Simulation summary

## clean tungsten (110) surface, reaction Ta(NMe2)5 → Ta(NMe2)4* + NMe2* (Ta(NMe2)5 = pentakis(dimethylamido)tantalum) at a full inhibitor layer of bis(dimethylamino)dimethylsilane (bound by SiMe2(NMe2)2 → SiC4H12N* + C2H6N*; 1.3 per nm²), less one molecule per cell,, supercell area of 1.48 nm²
rev-vdW-DF2//r2SCAN+rVV10 results
remark: not checked against measurements
energy of the transition state with respect to the separated reactants: 0.05 eV
TS energy on the inhibited surface relative to that on the uninhibited surface, each at its best site: 2.09 eV
reaction energy with the products still adsorbed, referenced to the separated reactants: -1.60 eV

## AuAl (P21/m)
r2SCAN with spin–orbit coupling + Boltzmann transport results
remark: the same calculation in r2SCAN missed its lab check
phonon-limited electrical resistivity along the a axis at 295 K, ρ$_{xx}$: 21.1 micro-ohm cm
phonon-limited resistivity at 295 K, yy component, along b: 16.7 micro-ohm cm
electron–phonon-limited resistivity ρ$_{zz}$(295 K): 9.14 micro-ohm cm
ρ$_{xz}$ at 295 K (phonon-limited): 0.782 micro-ohm cm
direction-averaged phonon-limited resistivity at 295 K: 13.8 micro-ohm cm

## AlN (wurtzite), Lu content 16.7% of cation sites, (0001) film, equibiaxial strain -1%, one SQS realization, cell contents Al$_{40}$Lu$_8$N$_{48}$
r2SCAN+rVV10 results
calculated density: 4.908 g cm⁻³
effective polar phonon frequency perpendicular to c: 638 cm⁻¹
effective polar phonon frequency parallel to c: 561 cm⁻¹

## acetylacetone (enol) adsorbed on TiN(111), with a full layer of O in the places of the next N, and H on one O in three, non-dissociative adsorption, θ = 1.08 nm⁻²
rev-vdW-DF2 results
remark: not checked against measurements; an idealized termination
adsorption energy, negative when adsorption is favourable: -0.96 eV

## bare (0001) surface of α-Al$_2$O$_3$, O atom (in CHO2; bonded to C; accepting an H bond from O) of reacted HCOOH (split into CHO2 (on Al) and H (on O)), at a coverage of 0.73/nm²
PBEsol ΔSCF on r2SCAN+rVV10 geometries results
remark: other products may be lower
O 1s XPS peak position on a binding-energy scale zeroed at the adsorbate-free surface's vacuum level and calibrated with one measured line: 536.95 eV
ΔBE(O 1s) vs. the substrate peak: 1.49 eV

## Sc-doped, O-deficient tetragonal ZrO$_2$ (P42/nmc) with Sc on 6.25% of cation sites and compensating vacancies on 1.56% of O sites, polar-phase (111) in-plane lattice, ε$_∥$ = +1%, this phase in its lowest-energy epitaxial orientation, single quasirandom Zr$_{30}$Sc$_2$O$_{63}$ supercell
HSE06 on r2SCAN+rVV10 geometries results
remark: not checked against measurements
calculated energy band gap (counting any defect levels): 5.56 eV

## AlI adsorbed on Cu(111)
detailed balance with unit sticking on rev-vdW-DF2 results
remark: this method missed its lab check on binding energies
log10(k$_{des}$/s⁻¹) at 200 °C: -6.9
log10(k$_{des}$/s⁻¹) at 300 °C: -2.9
log10(k$_{des}$/s⁻¹) at 400 °C: -0.2

## gas-phase reaction Ge(OiPr)4 → Ge(OiPr)3 + OiPr
r2SCAN-D4//PBE0-D3(BJ) results
remark: not checked against measurements
bond dissociation enthalpy at 298 K: 362.0 kJ/mol

## amorphous indium gallium zinc oxide with an atomic ratio of In:Ga:Zn = 4:1:1, In atom (with a share of the trapped electrons; neighbours O at 2.12, 2.14, 2.23 and 2.33 Å; nearest metal Zn at 2.57 Å; 2.33 Å from the defect) at interstitial H (charge -1; as a hydroxyl; nearest metals In at 2.3 Å, Zn at 2.4 Å, In at 2.6 Å, In at 2.7 Å and In at 3.4 Å)
r2SCAN ΔSCF results
remark: not checked against measurements; a learned potential made the glass; it may ionize in a larger cell; metals trap two of the electrons, and in HSE06 such forms are almost never as stable as charge +1; includes a lasting rearrangement of the glass; without the cell's charged background, about 0.2 eV higher per unit of positive charge
In 3d BE shift vs. mean In BE of the defect-free film: -0.70 eV

## first intermediate in the aqueous cleavage of the Si-N bond of Si(NH2)2(OH)-NHSiH3 (a cluster model of silicon nitride) by water (helped by NH4⁺), 3 further explicit waters, etchant at 1 mol/L, associative path; at this point: adduct
ωB97M-V/SMD//B3LYP-D4 results
Wiberg index of the scissile Si–N bond to the leaving group: 0.76
central Si atomic charge (IAO): 1.76 e
intrinsic atomic orbital (IAO) charge of the departing nitrogen: -1.18 e

## O(2×1)/Mo(110) with threefold-hollow adsorption at θ_O = 0.5, O atom (bonded to H and C; donating an H bond to O) of intact adsorbed acetic acid, at a coverage of 0.89/nm²
PBEsol ΔSCF on r2SCAN+rVV10 geometries results
O 1s binding energy (referenced to the Fermi level, calibrated to one measured line): 533.39 eV

## β-Si3N4 (P63/m), interstitial C, in its lowest form at each charge
DD-r2SCAN results
remark: the supercell may bias an open shell's anisotropy; not checked against measurements
dΔE_f/dε for (001) in-plane biaxial strain (positive in tension), q = -1, ε$_F$ = 0 at the VBM: -36 meV/%
minimum ∂E$_{form}$/∂ε over orientations, uniaxial tension along [100] with lateral relaxation, charge state -1, Fermi level at E$_v$: -48 meV/%
upper limit over orientations of the formation energy vs. tensile strain slope, uniaxial stress along [100], charge -1, Fermi energy at the valence band edge: 28 meV/%

## gas-phase reaction [Mg(NHtBu)2]2 → 2 Mg(NHtBu)2
ωB97M(2)//PBE0-D3(BJ) results
remark: not checked against measurements
ΔH$_{diss}$(298 K): 255.1 kJ/mol

## α-AlF$_3$(01-12) with a single AlF$_3$ ad-unit, reaction Al(acac)2* + F* + Sn(acac)2(g) → Al(acac)3* + SnF(acac)(g) at the added Al atom (originally bonded to 5 F), cell area 1.92 nm²
RPBE//r2SCAN+rVV10 results
remark: not checked against measurements; a state may be metastable; crowded by its periodic images
ΔE$_{uptake}$ of the ligand: 1.15 eV

## gas-phase dissociation IrCp(C2Me2)(CO)⁺ → IrCp(CO) + MeC≡CMe⁺, C2Me2: 2-butyne
ωB97M-V//ωB97X-D3(BJ) results
remark: not checked against measurements; a ground state's spin is unsure
0 K dissociation energy: 4.91 eV

## a-TiSi$_2$O$_6$, reaction Ti-O + H2O → Ti-OH + H-O of one molecule with one Ti-O bond, at a 1.8 Å scissile bond chosen as representative, where the attacked titanium has 5 O ligands and the leaving oxygen binds 1 Si and 1 Ti at 123° to the bond
transition-state theory on r2SCAN+rVV10 results
remark: not checked against measurements; a learned potential made the glass; other bonds change too; may be several orders of magnitude too high; the search is unsure in glasses with a metal; rough, as the saddle's unstable mode wasn't resolved; the attacked bond doesn't fully break; a higher saddle may lie on the way; no tunnelling or back reaction
log10 of the number of reactions per bond per second at 25 °C when equilibrated with the gas at 1 bar: -5.8